compound, space group, case, theory, result
orthorhombic ordered In0.4Ga0.2Al0.4As, "Imm2, no. 44", -, DFT-HSE06, calculated direct band gap 1.334 eV
monoclinic ordered YHfZn1.75Cd0.25, "C2/m, no. 12", far configuration, CHGNet 0.3.0 (machine-learned potential), pair interaction energy (negative = attractive) 0.000 eV